We ran rev-vdW-DF2 on the (001) Al₂CuTi₃ surface in P2/m (slab thickness = 13.7 Å) (remark: doubtful: it includes the strain energy of another functional's geometry) and found that its surface energy σ is 1.95 J/m^2.
We ran DFT-r2SCAN on the Hf_Cu× defect (site 3 of 5) in Cu₁₀HfY in Pmmm (24-atom simulation cell) and found that its avg. 1NN radial relaxation around the defect (+ outward, − inward) is 0.077 angstrom and its maximum change in position of a host atom is 0.212 angstrom.
We ran DFT-PBEsol on the Ga_Al defect in Al₂Au₄ScCa in R-3m (on 1 of 8 sublattice sites) and found that its substitution energy E_sub is 0.27 eV.
When a neutral O vacancy (site 3 of 4) in Cu2As2O7 in C2/c (44-atom cell) is calculated with DFT-HSE06 (remark: not the ground state), the theoretical width of the largest electronic gap close to E_F is 2.384 eV, the theoretical energy separation between the highest filled and lowest empty states is 2.384 eV and the largest on-site spin moment is 0.805 Bohr magnetons.
When O substituting for N (site 3 of 6) in In7N6As in P1 (1 in 12) is calculated with DFT-r2SCAN, the N(E) within ~0.4 eV of E_F is 0.080 states/eV per atom.
When the (111) Bi₃Ba surface in Pm-3m (slab thickness = 11.7 Å) is calculated with DFT-PBEsol, the N(E) within ~0.2 eV of E_F is 0.621 states/eV per atom.
We ran HISS on the (010) ZnCdMgTe₃ surface in Imm2 (slab thickness = 4.5 Å) (remark: doubtful: it includes the strain energy of another functional's geometry) and found that its surface energy σ is 0.26 J/m^2.
We ran PET-OMat-S (machine-learned potential) on the (010) HgAg₂GeS₃Se surface in Cm (slab thickness = 7.9 Å) and found that its surface energy σ is 0.21 J/m^2.
When Ga substituting for Hg (site 1 of 3) in BeHg5Te6 in Cm (1 in 15) is calculated with r2SCAN+D3(BJ)-ATM, the substitution energy E_sub is 0.22 eV.
We ran vdW-DF3-opt1 on La5Ga4Al in P4/mmm and found that its N(E) within ~0.4 eV of E_F is 0.716 states/eV per atom.
We ran r2SCAN+rVV10 on Ag3In in Pmmn (remark: doubtful: it includes the strain energy of another functional's geometry) and found that its heat of formation is -0.06 eV/atom.
We ran DFT-r2SCAN on the (100) Zr₃MgN₄ surface in I4/mmm (slab thickness = 9.0 Å) and found that its N(E) within ~0.2 eV of E_F is 0.151 states/eV per atom.
When the Na_Nb defect (5-fold site) in gamma-Nb₄N₃ in I4/mmm (on 1 of 20 sublattice sites) is calculated with DFT-HSE06, the N(E) within ~0.4 eV of E_F is 0.328 states/eV per atom.
We ran DFT-r2SCAN on the (100) BiScO₃ surface in Pnma (slab thickness = 8.8 Å) and found that its valence band maximum below the vacuum level is 5.69 eV.
We ran optB88-vdW on the (010) AuYSrSe₃ surface in P2₁/m (slab thickness = 8.2 Å) and found that its theoretical E_g^dir is 2.033 eV.
We ran HSE12s on the (100) Ag₂GeS₂Se surface in Cmc2₁ (slab thickness = 17.7 Å) and found that its valence band maximum below the vacuum level is 6.19 eV.
When Ni₃CoTi₈ in C2/m is calculated with DFT-r2SCAN (remark: doubtful: a missing or small moment may come from starting with too little spin, or none), the calculated density is 5.960 g/cm3, the average distance from each atom to its closest neighbor is 2.589 angstrom, the mean interatomic distance between cobalt and its 8 nearest neighbouring atoms is 2.586 angstrom and the mean interatomic distance between nickel and its 8 nearest neighbouring atoms is 2.600 angstrom.
We ran r2SCAN+rVV10 on the (11-20) Ni₂Co₃Fe₂ surface in R3m (slab thickness = 6.2 Å) and found that its theoretical energy gap is 0.00 eV.
When a two-dimensional crystal of MnRhSe₄ in P2/m (number of layers: 1) is calculated with rev-vdW-DF2, the magnetic moment per atom is 0.49 μB per atom.
We ran DFT-HSE06 on the (010) MnNbTaB₄ surface in Imm2 (slab thickness = 4.8 Å) and found that its theoretical energy gap is 0.00 eV.
We ran HISS on the (11-20) MnLa₂MgO₆ surface in R-3 (slab thickness = 5.5 Å) and found that its theoretical energy gap is 3.58 eV.
We ran WC on the (100) surface of CaLaZn in I4mm (9.0 Å film) and found that its theoretical energy gap is 0.00 eV.
When SnPd₆La₂ in P-3m1 is calculated with DFT-PBEsol, the lowest ω_opt(Γ) (< 0 if imaginary) is 75.24 1/cm.
When As substituting for P (site 3 of 4) in Ga2Al3P4Sb in Imm2 (1 in 12) is calculated with DFT-r2SCAN, the unit-cell edge length a is 3.972 angstrom, the unit-cell edge length b is 3.972 angstrom, the unit-cell edge length c is 28.08 angstrom, the average distance from the dopant site to its 4 nearest neighbors is 2.453 angstrom and the relative change in mean atomic volume is 0.736 %.